| Compound | Space group | Case | Method | Result |
|---|---|---|---|---|
| Sr₄Ni₃As | Pmm2, orthorhombic | in the Sr₄Ni₃P lattice | HISS+SOC | theoretical band gap 0.00 eV |
| V₄Mn | I4/m, tetragonal | - | r2SCAN meta-GGA | lattice constant a 6.595 Å; lattice constant c 2.889 Å; density 6.837 g/cm³; mean distance to the nearest neighbour 2.486 Å |